Relaxed structures from a DFT study of the etch step (*Si)2(*SiH)Si(NH2) + HCl(g) → (*Si)(*SiH)SiCl(NH2) + *SiH (HCl breaking the Si-Si back bond) on Si(100)-(2×1), with one NH2 and one H on each dimer, and every NH2 on the same side of the row

They can include metastable forms, forms that only their symmetry keeps from distorting, and reference structures, such as a clean host or a free molecule. Many lattices were held, and may come from another functional. Learned potentials proposed many of the starting structures, and made any amorphous part.

A slab (1 Cl, 29 H, 4 N and 56 Si atoms), relaxed in r2SCAN+rVV10 with the first 32 atoms held:
90
Lattice="10.8715 0 0 0 10.8715 0 0 0 25" pbc="T T F"
H 0.806 0.806 6.005
H 6.239 0.804 6
H 1.912 1.912 6.005
H 7.35 1.914 6
H 3.524 3.524 6.005
H 8.957 3.522 6
H 4.63 4.63 6.005
H 10.068 4.632 6
H 0.804 6.239 6
H 6.242 6.242 6.005
H 7.348 7.348 6.005
H 1.914 7.35 6
H 3.522 8.957 6
H 8.959 8.959 6.005
H 4.632 10.068 6
H 10.066 10.066 6.005
Si 0 0 6.928
Si 5.436 0 6.928
Si 2.718 2.718 6.928
Si 8.154 2.718 6.928
Si 0 5.436 6.928
Si 5.436 5.436 6.928
Si 2.718 8.154 6.928
Si 8.154 8.154 6.928
Si 4.077 1.359 8.287
Si 9.513 1.359 8.287
Si 1.359 4.077 8.287
Si 6.795 4.077 8.287
Si 4.077 6.795 8.287
Si 9.513 6.795 8.287
Si 1.359 9.513 8.287
Si 6.795 9.513 8.287
Si 8.132 0.023 9.642
Si 5.457 2.699 9.642
Si 10.848 2.74 9.643
Si 8.173 5.414 9.642
Si 2.695 5.459 9.643
Si 0.025 8.131 9.641
Si 5.412 8.176 9.643
Si 2.741 10.846 9.641
Si 1.361 1.356 10.915
Si 4.079 4.082 10.921
Si 6.79 6.793 10.92
Si 9.516 9.512 10.915
Si 6.794 1.361 11.076
Si 9.51 4.078 11.079
Si 1.362 6.798 11.08
Si 4.072 9.506 11.081
Si 2.725 2.711 12.228
Si 5.431 5.442 12.25
Si 8.163 8.147 12.227
Si 0.008 10.866 12.235
Si 8.154 2.716 12.477
Si 0.004 5.435 12.473
Si 2.728 8.139 12.491
Si 5.443 10.862 12.467
Si 9.593 1.288 13.716
Si 4.011 1.418 13.713
Si 1.44 4.002 13.705
Si 6.726 4.15 13.725
Si 9.441 6.861 13.721
Si 6.888 9.445 13.705
Si 1.288 9.573 13.725
Si 4.158 6.722 13.763
Si 2.19 0.526 14.905
Si 4.931 3.214 14.926
Si 7.649 5.941 14.942
Si 10.351 8.662 14.933
Si 0.477 2.255 14.954
Si 3.212 4.905 14.972
Si 5.973 7.679 14.964
Si 8.665 10.389 14.958
H 2.579 0.164 16.315
H 5.301 2.841 16.331
H 8.022 5.571 16.341
H 10.715 8.286 16.334
N 10.845 2.815 16.508
N 8.354 0.028 16.596
N 2.717 5.138 16.631
N 5.736 8.238 16.6
H 7.846 0.898 16.702
H 5.239 9.116 16.699
H 2.139 5.948 16.828
H 0.621 3.408 17.014
H 10.376 2.164 17.125
H 2.327 9.389 17.157
H 7.944 10.2 17.206
H 3.445 5.084 17.333
H 5.349 7.584 17.268
Cl 2.458 8.515 18.098

A slab (1 Cl, 29 H, 4 N and 56 Si atoms), relaxed in r2SCAN+rVV10 with the first 32 atoms held:
90
Lattice="10.8715 0 0 0 10.8715 0 0 0 25" pbc="T T F"
H 0.806 0.806 6.005
H 6.239 0.804 6
H 1.912 1.912 6.005
H 7.35 1.914 6
H 3.524 3.524 6.005
H 8.957 3.522 6
H 4.63 4.63 6.005
H 10.068 4.632 6
H 0.804 6.239 6
H 6.242 6.242 6.005
H 7.348 7.348 6.005
H 1.914 7.35 6
H 3.522 8.957 6
H 8.959 8.959 6.005
H 4.632 10.068 6
H 10.066 10.066 6.005
Si 0 0 6.928
Si 5.436 0 6.928
Si 2.718 2.718 6.928
Si 8.154 2.718 6.928
Si 0 5.436 6.928
Si 5.436 5.436 6.928
Si 2.718 8.154 6.928
Si 8.154 8.154 6.928
Si 4.077 1.359 8.287
Si 9.513 1.359 8.287
Si 1.359 4.077 8.287
Si 6.795 4.077 8.287
Si 4.077 6.795 8.287
Si 9.513 6.795 8.287
Si 1.359 9.513 8.287
Si 6.795 9.513 8.287
Si 8.131 0.022 9.643
Si 5.458 2.693 9.64
Si 10.849 2.741 9.641
Si 8.174 5.418 9.643
Si 2.695 5.46 9.642
Si 0.019 8.133 9.643
Si 5.413 8.176 9.643
Si 2.743 10.848 9.641
Si 1.361 1.358 10.913
Si 4.078 4.076 10.913
Si 6.795 6.8 10.924
Si 9.506 9.509 10.923
Si 6.791 1.354 11.079
Si 9.511 4.079 11.075
Si 1.359 6.799 11.078
Si 4.079 9.513 11.081
Si 2.724 2.713 12.228
Si 5.441 5.428 12.232
Si 0.007 10.865 12.229
Si 8.144 8.161 12.253
Si 8.156 2.712 12.468
Si 0.002 5.437 12.472
Si 2.725 8.151 12.479
Si 5.447 10.855 12.486
Si 9.595 1.289 13.704
Si 4.019 1.434 13.713
Si 1.441 4.009 13.707
Si 6.724 4.136 13.716
Si 4.151 6.711 13.717
Si 9.445 6.866 13.721
Si 1.288 9.578 13.726
Si 6.867 9.436 13.77
Si 2.194 0.536 14.898
Si 0.494 2.25 14.947
Si 4.919 3.235 14.927
Si 7.653 5.931 14.923
Si 10.365 8.657 14.94
Si 3.198 4.954 14.961
Si 5.926 7.613 14.978
Si 8.687 10.389 14.964
H 2.577 0.209 16.318
H 5.299 2.848 16.324
H 8.026 5.558 16.327
H 10.728 8.288 16.343
N 2.652 5.478 16.513
N 8.469 0.045 16.616
N 0.178 2.754 16.585
N 5.432 7.794 16.634
H 10.579 3.646 16.687
H 7.828 0.816 16.767
H 4.625 8.362 16.865
H 2.168 4.807 17.097
H 3.275 6.059 17.06
H 10.583 2.069 17.172
H 6.139 7.893 17.349
H 2.292 9.8 17.332
H 8.301 10.205 17.316
Cl 2.406 8.895 18.255

A slab (1 Cl, 29 H, 4 N and 56 Si atoms), relaxed in r2SCAN+rVV10 with the first 32 atoms held:
90
Lattice="10.8715 0 0 0 10.8715 0 0 0 25" pbc="T T F"
H 0.806 0.806 6.005
H 6.239 0.804 6
H 1.912 1.912 6.005
H 7.35 1.914 6
H 3.524 3.524 6.005
H 8.957 3.522 6
H 4.63 4.63 6.005
H 10.068 4.632 6
H 0.804 6.239 6
H 6.242 6.242 6.005
H 7.348 7.348 6.005
H 1.914 7.35 6
H 3.522 8.957 6
H 8.959 8.959 6.005
H 4.632 10.068 6
H 10.066 10.066 6.005
Si 0 0 6.928
Si 5.436 0 6.928
Si 2.718 2.718 6.928
Si 8.154 2.718 6.928
Si 0 5.436 6.928
Si 5.436 5.436 6.928
Si 2.718 8.154 6.928
Si 8.154 8.154 6.928
Si 4.077 1.359 8.287
Si 9.513 1.359 8.287
Si 1.359 4.077 8.287
Si 6.795 4.077 8.287
Si 4.077 6.795 8.287
Si 9.513 6.795 8.287
Si 1.359 9.513 8.287
Si 6.795 9.513 8.287
Si 8.132 0.023 9.642
Si 5.457 2.696 9.642
Si 10.849 2.741 9.642
Si 8.176 5.414 9.642
Si 2.695 5.459 9.642
Si 0.023 8.131 9.642
Si 5.412 8.176 9.642
Si 2.74 10.849 9.642
Si 1.36 1.36 10.918
Si 4.077 4.079 10.918
Si 6.794 6.796 10.918
Si 9.514 9.512 10.918
Si 6.794 1.359 11.077
Si 9.512 4.077 11.079
Si 1.359 6.795 11.08
Si 4.075 9.511 11.079
Si 2.72 2.719 12.235
Si 5.439 5.435 12.236
Si 8.157 8.151 12.234
Si 0.005 10.868 12.235
Si 8.158 2.712 12.475
Si 0.006 5.431 12.477
Si 2.726 8.143 12.482
Si 5.443 10.861 12.474
Si 9.601 1.294 13.72
Si 4.015 1.43 13.713
Si 1.453 4.02 13.729
Si 6.726 4.143 13.718
Si 4.172 6.73 13.733
Si 9.442 6.861 13.719
Si 6.887 9.448 13.726
Si 1.286 9.572 13.723
Si 2.198 0.52 14.903
Si 4.928 3.224 14.93
Si 7.646 5.936 14.931
Si 10.355 8.657 14.935
Si 0.51 2.247 14.96
Si 3.244 4.957 14.977
Si 5.966 7.671 14.971
Si 8.677 10.392 14.965
H 2.584 0.176 16.318
H 5.31 2.839 16.327
H 8.023 5.559 16.33
H 10.728 8.281 16.333
N 8.387 0.015 16.61
N 0.213 2.727 16.606
N 2.958 5.44 16.617
N 5.684 8.164 16.615
H 7.866 0.875 16.736
H 10.637 3.626 16.742
H 2.592 6.368 16.793
H 5.208 9.048 16.751
H 10.638 2.039 17.203
H 2.517 4.77 17.234
H 5.262 7.476 17.23
H 8.009 10.178 17.23
H 2.318 9.622 17.29
Cl 2.45 8.704 18.193

A slab (1 Cl, 29 H, 4 N and 56 Si atoms), relaxed in r2SCAN+rVV10 with the first 32 atoms held:
90
Lattice="10.8715 0 0 0 10.8715 0 0 0 25" pbc="T T F"
H 0.806 0.806 6.005
H 6.239 0.804 6
H 1.912 1.912 6.005
H 7.35 1.914 6
H 3.524 3.524 6.005
H 8.957 3.522 6
H 4.63 4.63 6.005
H 10.068 4.632 6
H 0.804 6.239 6
H 6.242 6.242 6.005
H 7.348 7.348 6.005
H 1.914 7.35 6
H 3.522 8.957 6
H 8.959 8.959 6.005
H 4.632 10.068 6
H 10.066 10.066 6.005
Si 0 0 6.928
Si 5.436 0 6.928
Si 2.718 2.718 6.928
Si 8.154 2.718 6.928
Si 0 5.436 6.928
Si 5.436 5.436 6.928
Si 2.718 8.154 6.928
Si 8.154 8.154 6.928
Si 4.077 1.359 8.287
Si 9.513 1.359 8.287
Si 1.359 4.077 8.287
Si 6.795 4.077 8.287
Si 4.077 6.795 8.287
Si 9.513 6.795 8.287
Si 1.359 9.513 8.287
Si 6.795 9.513 8.287
Si 8.131 0.029 9.638
Si 5.452 2.713 9.646
Si 10.851 2.737 9.635
Si 8.145 5.427 9.634
Si 2.7 5.461 9.645
Si 0.042 8.126 9.637
Si 2.752 10.823 9.645
Si 5.41 8.171 9.654
Si 1.368 1.34 10.893
Si 4.081 4.099 10.941
Si 9.528 9.512 10.887
Si 9.479 4.079 11.03
Si 6.768 6.785 10.952
Si 6.789 1.373 11.069
Si 1.378 6.795 11.092
Si 4.071 9.478 11.118
Si 2.714 2.706 12.203
Si 8.174 8.164 12.197
Si 0.028 10.847 12.212
Si 5.418 5.435 12.327
Si 10.819 5.441 12.402
Si 5.434 0.017 12.462
Si 8.167 2.724 12.46
Si 2.736 8.098 12.575
Si 1.329 3.969 13.591
Si 9.632 1.302 13.664
Si 3.995 1.45 13.711
Si 9.469 6.9 13.69
Si 6.948 9.516 13.651
Si 1.304 9.595 13.74
Si 6.775 4.154 13.754
Si 4.242 6.744 13.913
H 2.314 4.895 14.216
Si 2.203 0.544 14.935
Si 7.701 6.001 14.922
Si 10.369 8.687 14.935
Si 8.704 10.434 14.929
Si 0.473 2.251 14.956
Si 5.063 3.107 15.002
Si 6.074 7.808 14.962
Si 4.029 5.148 15.737
H 2.587 0.175 16.334
H 5.605 2.504 16.266
H 8.102 5.638 16.32
H 10.716 8.297 16.335
N 10.684 2.692 16.489
N 8.363 0.094 16.557
H 7.799 0.934 16.632
N 5.852 8.467 16.557
H 5.489 9.412 16.598
Cl 2.232 5.125 16.828
H 10.152 1.97 16.963
H 6.044 5.4 17.028
H 0.388 3.21 17.139
N 5.056 5.619 17.067
H 5.358 7.859 17.202
H 7.974 10.255 17.169
H 4.691 5.408 17.987

A slab (1 Cl, 29 H, 4 N and 56 Si atoms), relaxed in r2SCAN+rVV10 with the first 32 atoms held:
90
Lattice="10.8715 0 0 0 10.8715 0 0 0 25" pbc="T T F"
H 0.806 0.806 6.005
H 6.239 0.804 6
H 1.912 1.912 6.005
H 7.35 1.914 6
H 3.524 3.524 6.005
H 8.957 3.522 6
H 4.63 4.63 6.005
H 10.068 4.632 6
H 0.804 6.239 6
H 6.242 6.242 6.005
H 7.348 7.348 6.005
H 1.914 7.35 6
H 3.522 8.957 6
H 8.959 8.959 6.005
H 4.632 10.068 6
H 10.066 10.066 6.005
Si 0 0 6.928
Si 5.436 0 6.928
Si 2.718 2.718 6.928
Si 8.154 2.718 6.928
Si 0 5.436 6.928
Si 5.436 5.436 6.928
Si 2.718 8.154 6.928
Si 8.154 8.154 6.928
Si 4.077 1.359 8.287
Si 9.513 1.359 8.287
Si 1.359 4.077 8.287
Si 6.795 4.077 8.287
Si 4.077 6.795 8.287
Si 9.513 6.795 8.287
Si 1.359 9.513 8.287
Si 6.795 9.513 8.287
Si 8.132 0.023 9.641
Si 5.457 2.699 9.642
Si 10.848 2.74 9.643
Si 8.173 5.414 9.642
Si 2.695 5.459 9.643
Si 0.025 8.131 9.641
Si 5.413 8.176 9.643
Si 2.741 10.845 9.641
Si 1.36 1.356 10.914
Si 4.08 4.082 10.921
Si 6.79 6.792 10.921
Si 9.514 9.512 10.915
Si 6.794 1.36 11.075
Si 9.51 4.078 11.078
Si 1.363 6.798 11.08
Si 4.073 9.506 11.081
Si 2.725 2.71 12.227
Si 8.161 8.147 12.227
Si 0.006 10.865 12.234
Si 5.43 5.443 12.251
Si 8.153 2.716 12.476
Si 0.005 5.435 12.471
Si 2.729 8.138 12.492
Si 5.444 10.861 12.467
Si 9.592 1.287 13.714
Si 4.013 1.418 13.712
Si 1.439 4.002 13.704
Si 6.725 4.149 13.724
Si 9.442 6.861 13.719
Si 6.887 9.444 13.708
Si 1.286 9.572 13.722
Si 4.158 6.722 13.768
Si 2.188 0.527 14.898
Si 4.93 3.215 14.927
Si 7.652 5.938 14.939
Si 10.351 8.661 14.932
Si 0.475 2.255 14.951
Si 3.21 4.904 14.972
Si 5.979 7.674 14.968
Si 8.665 10.389 14.959
H 2.575 0.172 16.313
H 5.297 2.84 16.332
H 8.023 5.569 16.339
H 10.713 8.285 16.333
N 10.848 2.806 16.509
N 8.358 0.025 16.598
N 2.706 5.133 16.63
N 5.759 8.219 16.61
H 7.848 0.895 16.707
H 5.22 9.069 16.728
H 2.101 5.925 16.818
H 0.631 3.389 17.018
H 10.377 2.153 17.122
H 2.359 9.451 17.116
H 7.951 10.197 17.209
H 3.436 5.113 17.332
H 5.422 7.541 17.284
Cl 2.474 8.524 18.011

A slab (1 Cl, 29 H, 4 N and 56 Si atoms), relaxed in r2SCAN+rVV10 with the first 32 atoms held:
90
Lattice="10.8715 0 0 0 10.8715 0 0 0 25" pbc="T T F"
H 0.806 0.806 6.005
H 6.239 0.804 6
H 1.912 1.912 6.005
H 7.35 1.914 6
H 3.524 3.524 6.005
H 8.957 3.522 6
H 4.63 4.63 6.005
H 10.068 4.632 6
H 0.804 6.239 6
H 6.242 6.242 6.005
H 7.348 7.348 6.005
H 1.914 7.35 6
H 3.522 8.957 6
H 8.959 8.959 6.005
H 4.632 10.068 6
H 10.066 10.066 6.005
Si 0 0 6.928
Si 5.436 0 6.928
Si 2.718 2.718 6.928
Si 8.154 2.718 6.928
Si 0 5.436 6.928
Si 5.436 5.436 6.928
Si 2.718 8.154 6.928
Si 8.154 8.154 6.928
Si 4.077 1.359 8.287
Si 9.513 1.359 8.287
Si 1.359 4.077 8.287
Si 6.795 4.077 8.287
Si 4.077 6.795 8.287
Si 9.513 6.795 8.287
Si 1.359 9.513 8.287
Si 6.795 9.513 8.287
Si 8.131 0.022 9.642
Si 5.459 2.692 9.64
Si 10.849 2.741 9.642
Si 8.174 5.417 9.642
Si 2.695 5.459 9.641
Si 0.019 8.132 9.642
Si 5.413 8.176 9.643
Si 2.744 10.847 9.641
Si 1.362 1.357 10.913
Si 4.078 4.076 10.912
Si 6.796 6.8 10.923
Si 9.507 9.509 10.922
Si 6.792 1.353 11.079
Si 9.511 4.078 11.075
Si 1.36 6.798 11.077
Si 4.08 9.513 11.081
Si 2.725 2.712 12.228
Si 5.442 5.427 12.23
Si 0.008 10.864 12.228
Si 8.146 8.16 12.252
Si 8.157 2.711 12.467
Si 0.003 5.436 12.472
Si 2.725 8.15 12.478
Si 5.449 10.854 12.487
Si 9.596 1.288 13.704
Si 4.021 1.433 13.713
Si 1.442 4.007 13.707
Si 6.725 4.135 13.715
Si 4.154 6.711 13.716
Si 9.447 6.867 13.721
Si 1.288 9.576 13.726
Si 6.868 9.435 13.768
Si 2.195 0.534 14.896
Si 0.495 2.247 14.947
Si 4.92 3.235 14.927
Si 7.657 5.928 14.922
Si 10.364 8.659 14.943
Si 3.197 4.954 14.96
Si 5.931 7.61 14.977
Si 8.685 10.391 14.964
H 2.579 0.204 16.316
H 5.301 2.848 16.324
H 8.028 5.555 16.326
H 10.731 8.292 16.345
N 2.654 5.483 16.512
N 8.449 0.056 16.611
N 0.181 2.747 16.586
N 5.441 7.791 16.634
H 7.836 0.853 16.739
H 10.59 3.643 16.692
H 4.642 8.367 16.868
H 2.177 4.812 17.102
H 3.278 6.069 17.053
H 10.58 2.064 17.17
H 8.223 10.226 17.305
H 6.148 7.875 17.351
H 2.351 9.812 17.388
Cl 2.503 8.925 18.32

A slab (1 Cl, 29 H, 4 N and 56 Si atoms), relaxed in r2SCAN+rVV10 with the first 32 atoms held:
90
Lattice="10.8715 0 0 0 10.8715 0 0 0 25" pbc="T T F"
H 0.806 0.806 6.005
H 6.239 0.804 6
H 1.912 1.912 6.005
H 7.35 1.914 6
H 3.524 3.524 6.005
H 8.957 3.522 6
H 4.63 4.63 6.005
H 10.068 4.632 6
H 0.804 6.239 6
H 6.242 6.242 6.005
H 7.348 7.348 6.005
H 1.914 7.35 6
H 3.522 8.957 6
H 8.959 8.959 6.005
H 4.632 10.068 6
H 10.066 10.066 6.005
Si 0 0 6.928
Si 5.436 0 6.928
Si 2.718 2.718 6.928
Si 8.154 2.718 6.928
Si 0 5.436 6.928
Si 5.436 5.436 6.928
Si 2.718 8.154 6.928
Si 8.154 8.154 6.928
Si 4.077 1.359 8.287
Si 9.513 1.359 8.287
Si 1.359 4.077 8.287
Si 6.795 4.077 8.287
Si 4.077 6.795 8.287
Si 9.513 6.795 8.287
Si 1.359 9.513 8.287
Si 6.795 9.513 8.287
Si 8.131 0.021 9.642
Si 5.459 2.693 9.641
Si 10.849 2.741 9.641
Si 8.174 5.417 9.643
Si 2.695 5.46 9.641
Si 0.019 8.133 9.643
Si 5.413 8.176 9.643
Si 2.743 10.847 9.641
Si 1.361 1.357 10.913
Si 4.079 4.077 10.913
Si 6.796 6.8 10.923
Si 9.506 9.509 10.923
Si 6.792 1.352 11.079
Si 9.511 4.078 11.075
Si 1.361 6.8 11.078
Si 4.079 9.513 11.081
Si 2.725 2.711 12.226
Si 5.441 5.429 12.232
Si 0.007 10.865 12.229
Si 8.146 8.159 12.254
Si 8.157 2.71 12.466
Si 0.004 5.437 12.47
Si 2.726 8.152 12.48
Si 5.447 10.854 12.487
Si 9.595 1.289 13.705
Si 4.02 1.433 13.713
Si 1.443 4.008 13.704
Si 6.726 4.134 13.713
Si 4.154 6.714 13.72
Si 9.449 6.866 13.721
Si 1.287 9.578 13.726
Si 6.865 9.433 13.768
Si 2.192 0.537 14.895
Si 0.495 2.251 14.947
Si 4.92 3.236 14.926
Si 7.658 5.926 14.921
Si 10.364 8.658 14.943
Si 3.199 4.954 14.959
Si 5.933 7.608 14.983
Si 8.684 10.39 14.962
H 2.573 0.209 16.316
H 5.3 2.849 16.322
H 8.028 5.551 16.324
H 10.734 8.291 16.345
N 2.649 5.474 16.511
N 8.45 0.056 16.608
N 0.187 2.752 16.587
N 5.448 7.784 16.641
H 7.841 0.856 16.737
H 10.602 3.649 16.7
H 4.645 8.351 16.884
H 2.18 4.795 17.098
H 3.266 6.065 17.056
H 10.597 2.069 17.178
H 8.218 10.226 17.299
H 6.155 7.857 17.359
H 2.358 9.832 17.369
Cl 2.488 8.932 18.295

A slab (1 Cl, 29 H, 4 N and 56 Si atoms), relaxed in r2SCAN+rVV10 with the first 32 atoms held:
90
Lattice="10.8715 0 0 0 10.8715 0 0 0 25" pbc="T T F"
H 0.806 0.806 6.005
H 6.239 0.804 6
H 1.912 1.912 6.005
H 7.35 1.914 6
H 3.524 3.524 6.005
H 8.957 3.522 6
H 4.63 4.63 6.005
H 10.068 4.632 6
H 0.804 6.239 6
H 6.242 6.242 6.005
H 7.348 7.348 6.005
H 1.914 7.35 6
H 3.522 8.957 6
H 8.959 8.959 6.005
H 4.632 10.068 6
H 10.066 10.066 6.005
Si 0 0 6.928
Si 5.436 0 6.928
Si 2.718 2.718 6.928
Si 8.154 2.718 6.928
Si 0 5.436 6.928
Si 5.436 5.436 6.928
Si 2.718 8.154 6.928
Si 8.154 8.154 6.928
Si 4.077 1.359 8.287
Si 9.513 1.359 8.287
Si 1.359 4.077 8.287
Si 6.795 4.077 8.287
Si 4.077 6.795 8.287
Si 9.513 6.795 8.287
Si 1.359 9.513 8.287
Si 6.795 9.513 8.287
Si 8.132 0.023 9.641
Si 5.457 2.696 9.642
Si 10.849 2.74 9.642
Si 8.176 5.413 9.641
Si 2.696 5.459 9.642
Si 0.024 8.13 9.641
Si 5.413 8.176 9.642
Si 2.741 10.849 9.642
Si 1.361 1.359 10.918
Si 4.077 4.079 10.919
Si 6.794 6.795 10.917
Si 9.513 9.511 10.916
Si 6.795 1.359 11.076
Si 9.512 4.076 11.078
Si 1.36 6.795 11.08
Si 4.075 9.51 11.079
Si 2.72 2.718 12.235
Si 5.439 5.435 12.237
Si 8.156 8.15 12.231
Si 0.005 10.866 12.233
Si 8.158 2.712 12.474
Si 0.006 5.43 12.475
Si 2.727 8.142 12.482
Si 5.444 10.861 12.472
Si 9.602 1.294 13.718
Si 4.018 1.429 13.711
Si 1.451 4.018 13.728
Si 6.726 4.143 13.719
Si 4.173 6.73 13.736
Si 9.441 6.86 13.714
Si 6.888 9.448 13.723
Si 1.285 9.569 13.721
Si 2.199 0.52 14.897
Si 4.927 3.224 14.93
Si 7.648 5.938 14.93
Si 10.352 8.656 14.931
Si 0.51 2.244 14.96
Si 3.24 4.955 14.976
Si 5.97 7.673 14.971
Si 8.676 10.392 14.962
H 2.586 0.177 16.314
H 5.305 2.841 16.327
H 8.031 5.562 16.328
H 10.716 8.279 16.331
N 8.386 0.012 16.608
N 0.213 2.709 16.61
N 2.945 5.431 16.616
N 5.698 8.171 16.616
H 7.883 0.882 16.738
H 5.21 9.049 16.749
H 10.627 3.602 16.754
H 2.588 6.361 16.796
H 10.647 2.011 17.202
H 2.499 4.759 17.229
H 5.287 7.481 17.235
H 2.353 9.593 17.225
H 7.994 10.179 17.223
Cl 2.453 8.68 18.137
